Simulation summary

compound & space group & case & method & remark & result \\
\hline
α-Al$_{2}$O$_{3}$ & - & complex formed by substitutional Y on the Al site and substitutional C on the Al site, lowest-energy configuration for each charge state & DD-r2SCAN & not checked against measurements & ΔV$_{rel}$ (q = -1, E$_{F}$ = E$_{V}$) 15.1 Å³; ΔV$_{rel}$ (q = -1, E$_{F}$ = E$_{C}$) 7.1 Å³; formation energy shift per percent of tensile biaxial (001) strain, q = -1, at E$_{F}$ = E$_{V}$ -407 meV/%; strain sensitivity of the defect formation energy under [100] uniaxial tensile stress, signed minimum over orientations (q = -1, Fermi level at VBM) -196 meV/%; formation energy change per unit tensile strain under [100] uniaxial stress, highest value over orientations, q = -1, E$_{F}$ at the valence band maximum -82 meV/% \\
zincblende AlAs & - & substitutional Mn on the Al site, lowest-energy configuration for each charge state & DD-r2SCAN & not checked against measurements & defect relaxation volume for q = 0 3.7 Å³; biaxial strain coefficient of the formation energy, (001) plane, tensile strain positive, charge state q = 0 -19 meV/%; rate of change of the formation energy with uniaxial-stress tensile strain along [110], q = 0, lowest value over orientations -31 meV/%; dE_f/dε for uniaxial stress ∥ [110] (ε > 0 in tension, q = 0, max. over orientations) 13 meV/% \\
zinc-blende GaP & F-43m & Pt on Ga's site, in its lowest form at each charge & r2SCAN meta-GGA & the spin is unsure; not checked against measurements & defect relaxation volume for q = 0 -1.3 Å³; biaxial strain coefficient of the formation energy, (001) plane, tensile strain positive, charge state q = 0 8 meV/%; dE_f/dε (uniaxial stress ∥ [110], tensile ε > 0, q = 0) 4 meV/% \\
zincblende InP & F-43m & C at an interstitial site, lowest-energy state along the hop path & GGA-PBEsol & a rival form or path lies close; the same calculation in r2SCAN missed its lab check & ΔV$_{rel}$ (q = +2, E$_{F}$ = E$_{V}$) 21.0 Å³; ΔV$_{rel}$ (q = +2, E$_{F}$ = E$_{C}$) 46.7 Å³ \\